Formula; Symmetry; Functional; Density of states within about 0.2 eV of the Fermi energy [states/eV per atom]
W₃Nb₂Zr; P4/mmm; PBEsol+SOC; 1.010